Within r2SCAN meta-GGA, CsSbSe2 (P21/c, #14) is found to have a computed Kane energy of the transition across the least direct gap of 0.00 eV.
Within r2SCAN meta-GGA, Ba3W2O9 (R-3c) is found to have a computed Kane energy of the transition across the least direct gap of 0.02 eV.
Mg2ZnS3 (Cmc21, #36) was studied in r²SCAN+rVV10, where its computed Kane energy of the transition across the least direct gap equals 3.97 eV.
Within r2SCAN meta-GGA, ZnAl10O16 (R3m, #160) is found to have a computed Kane energy of the transition across the least direct gap of 1.56 eV.
Within r2SCAN meta-GGA, rock-salt quicklime is found to have a computed Kane energy of the transition across the least direct gap of 3.07 eV.
Within r2SCAN meta-GGA, orthorhombic dicalcium germanide (gap: own, wavelength: 589, thickness: 500) is found to have a computed Kane energy of the transition across the least direct gap of 0.00 eV.
GaTiTaO6 (P42nm, #102) was studied in r2SCAN meta-GGA, where its computed Kane energy of the transition across the least direct gap equals 0.00 eV.
Sr3AlSb3 (Cmce, #64) was studied in r²SCAN+rVV10, where its computed Kane energy of the transition across the least direct gap equals 0.00 eV.
Within r²SCAN+rVV10, MnInAlS4 (R3m) is found to have a computed Kane energy of the transition across the least direct gap of 0.00 eV.
Within r2SCAN meta-GGA, GdAl22O34 (P-1) is found to have a computed Kane energy of the transition across the least direct gap of 0.00 eV.
Within r2SCAN meta-GGA, 1:2 ordered perovskite barium calcium niobate (gap: HSE06, wavelength: 589, thickness: 500) is found to have a computed Kane energy of the transition across the least direct gap of 0.00 eV.
Sr2DyTaO6 (P21/c, #14) (gap: HSE06, wavelength: 470, thickness: 500) was studied in r2SCAN meta-GGA (remark: 4f levels left out), where its computed Kane energy of the transition across the least direct gap equals 0.23 eV.